transition-state theory on r2SCAN+rVV10 predicts that the reaction Mg-O-H* + GaMe3 → Mg-O-GaMe2* + CH4 (next cycle's ligand exchange; following O-H* + MgCp2 → O-Mg(C5H5)* + CpH and then O-Mg(C5H5)* + H2O → O-Mg(OH)* + CpH; the grafted Mg is bonded to two O and one OH of the surface) on hydroxylated α-cristobalite SiO<sub>2</sub>(101) (single silanols, 4.9 OH/nm²) (computational cell spanning 1.63 nm^2) (remark: this method missed its lab check on barriers; a higher saddle may lie on the way; the starting surface has a lower form) has a log10 of the rate of crossing the barrier in s⁻¹ (from the gas at 1 Torr, per free site, 300 °C) of 0.2, a log10 of the rate of crossing the barrier in s⁻¹ (from the gas at 1 Torr, per free site, 400 °C) of 0.2, a log10 of the rate constant of crossing the barrier in s⁻¹ (from the adsorbed state, 100 °C) of -4.0, a log10 of the rate constant of crossing the barrier in s⁻¹ (from the adsorbed state, 200 °C) of -0.5, a log10 of the rate constant of crossing the barrier in s⁻¹ (from the adsorbed state, 300 °C) of 1.8 and a log10 of the rate constant of crossing the barrier in s⁻¹ (from the adsorbed state, 400 °C) of 3.4.
transition-state theory on r2SCAN+rVV10 gives the etch step (*Ge)3GeF + HCl(g) → (*Ge)2GeClF + *GeH (HCl breaking the Ge-Ge back bond) on Ge(111) terminated with one F per outermost Ge atom (in-plane supercell area: 1.25 nm2) (remark: this method missed its lab check on barriers) a log10 of the rate of crossing the barrier in s⁻¹ (from the gas at 1 Torr, per free site, 25 °C) of -19.1, a log10 of the rate of crossing the barrier in s⁻¹ (from the gas at 1 Torr, per free site, 250 °C) of -9.7, a log10 of the rate of crossing the barrier in s⁻¹ (from the gas at 1 Torr, per free site, 600 °C) of -4.6 and a log10 of the rate constant of crossing the barrier in s⁻¹ (from the adsorbed state, 25 °C) of -12.1.
transition-state theory on rev-vdW-DF2//r2SCAN+rVV10 gives the etch step (*N)2(*NH)Si(OCH3) + H2O(g) → (*N)2(*NH)Si(OH) + CH3OH(g) (H2O replacing OCH3) on β-Si<sub>3</sub>N<sub>4</sub>(0001) with NH<sub>2</sub> and NH coverages of 6.0 and 6.0 nm⁻² (lateral cell size: 1.50 nm²) (remark: r2SCAN+rVV10 missed its lab check on barriers; a lower path may exist) a log10 of the rate of crossing the barrier in s⁻¹ (from the gas at 1 Torr, per free site, 25 °C) of -29.7, a log10 of the rate of crossing the barrier in s⁻¹ (from the gas at 1 Torr, per free site, 250 °C) of -16.2, a log10 of the rate of crossing the barrier in s⁻¹ (from the gas at 1 Torr, per free site, 600 °C) of -9.0, a log10 of the rate constant of crossing the barrier in s⁻¹ (from the adsorbed state, 25 °C) of -26.3, a log10 of the rate constant of crossing the barrier in s⁻¹ (from the adsorbed state, 250 °C) of -9.9 and a log10 of the rate constant of crossing the barrier in s⁻¹ (from the adsorbed state, 600 °C) of -1.2.